Computed values

Y4P2SeS2 in P-42m was studied in LDA (remark: doubtful: it includes the strain energy of another functional's geometry), where its excess enthalpy over a mechanical mixture of P-43m Y4P2Se3 and P-43m Y4P2S3 equals -4.742 meV atom⁻¹.